DFT results

r2SCAN meta-GGA predicts that a (11-20)-oriented ordered Ga0.8Al0.2P0.2Sb0.8 surface [No. 160] (slab thickness = 6.4 Å) has an average nearest-neighbor distance of 2.557 Å, a film thickness t from the outermost nuclear positions of 4.888 Å and a shortest interatomic distance d_min of 2.318 Å.
HSE06 hybrid DFT predicts that the (010) surface of HfTi2GeO8 [Immm] (9.7 Å film) has an average nearest-neighbor distance of 1.887 Å, a film thickness t from the outermost nuclear positions of 8.946 Å and a shortest interatomic distance d_min of 1.784 Å.
r2SCAN meta-GGA predicts that a (101)-oriented ZrMoN surface [No. 129] (slab thickness = 11.8 Å) has an average nearest-neighbor distance of 2.182 Å, a film thickness t from the outermost nuclear positions of 10.91 Å and a shortest interatomic distance d_min of 2.075 Å.
r2SCAN meta-GGA predicts that a (010)-oriented ordered Cd0.4Hg0.6S0.2Te0.8 surface [No. 8] (slab thickness = 9.0 Å) has an average nearest-neighbor distance of 2.670 Å, a film thickness t from the outermost nuclear positions of 7.568 Å and a shortest interatomic distance d_min of 2.470 Å.
r2SCAN meta-GGA predicts that a (0001)-oriented Au2ZnGa2 surface [No. 164] (slab thickness = 5.3 Å) has an average nearest-neighbor distance of 2.622 Å, a film thickness t from the outermost nuclear positions of 3.210 Å and a shortest interatomic distance d_min of 2.568 Å.
r2SCAN meta-GGA predicts that a (100)-oriented LaRuGe surface [No. 129] (slab thickness = 4.3 Å) has an average nearest-neighbor distance of 2.507 Å, a film thickness t from the outermost nuclear positions of 2.272 Å and a shortest interatomic distance d_min of 2.475 Å.
r2SCAN meta-GGA gives a (100)-oriented IrIn surface [No. 12] (slab thickness = 12.0 Å) an average nearest-neighbor distance of 2.660 Å, a film thickness t from the outermost nuclear positions of 13.34 Å and a shortest interatomic distance d_min of 2.587 Å.
HSE06 hybrid DFT predicts that a (100)-oriented HfVO4 surface [No. 12] (slab thickness = 18.1 Å) has an average nearest-neighbor distance of 1.863 Å, a film thickness t from the outermost nuclear positions of 16.35 Å and a shortest interatomic distance d_min of 1.626 Å.
r2SCAN meta-GGA gives a (311)-oriented cuprite Cu2O surface (slab thickness = 3.8 Å) an average nearest-neighbor distance of 1.889 Å, a film thickness t from the outermost nuclear positions of 2.650 Å and a shortest interatomic distance d_min of 1.800 Å.
r2SCAN meta-GGA predicts that the (100) surface of WTiSiGe3 [C2] (10.5 Å film) has an average nearest-neighbor distance of 2.537 Å, a film thickness t from the outermost nuclear positions of 9.404 Å and a shortest interatomic distance d_min of 2.503 Å.
r2SCAN meta-GGA predicts that a (001)-oriented Ir8Pd surface [No. 139] (slab thickness = 5.7 Å) has an average nearest-neighbor distance of 2.654 Å, a film thickness t from the outermost nuclear positions of 3.976 Å and a shortest interatomic distance d_min of 2.633 Å.
HSE06 hybrid DFT gives a (010)-oriented Rb3LuF6 surface [No. 12] (slab thickness = 9.9 Å) an average nearest-neighbor distance of 2.310 Å, a film thickness t from the outermost nuclear positions of 9.137 Å and a shortest interatomic distance d_min of 2.090 Å.
r2SCAN meta-GGA predicts that the (110) surface of Pd5CuIn4 [P4/mmm] (4.5 Å film) has an average nearest-neighbor distance of 2.709 Å, a film thickness t from the outermost nuclear positions of 2.667 Å and a shortest interatomic distance d_min of 2.522 Å.
r2SCAN meta-GGA gives a (100)-oriented ordered In0.8Al0.2P0.4Sb0.6 surface [No. 5] (slab thickness = 9.7 Å) an average nearest-neighbor distance of 2.586 Å, a film thickness t from the outermost nuclear positions of 9.972 Å and a shortest interatomic distance d_min of 2.383 Å.
HSE06 hybrid DFT predicts that a (010)-oriented GeO2 surface [No. 33] (slab thickness = 10.8 Å) has an average nearest-neighbor distance of 1.712 Å, a film thickness t from the outermost nuclear positions of 9.995 Å and a shortest interatomic distance d_min of 1.619 Å.
r2SCAN meta-GGA gives the (110) surface of HfNiGe [F-43m] (10.2 Å film) an average nearest-neighbor distance of 2.456 Å, a film thickness t from the outermost nuclear positions of 8.228 Å and a shortest interatomic distance d_min of 2.408 Å.